DFT results

- InGaZnO4 in a low-density amorphous state at 5.24 g/cm³, Ga atom (bonded to 4 O at 1.80 to 1.87 Å), pristine, quenched model 3: r²SCAN with semicore states (remark: such values missed their lab check; a learned potential made the glass) nuclear quadrupole coupling constant C_Q of ⁷¹Ga -16.2 MHz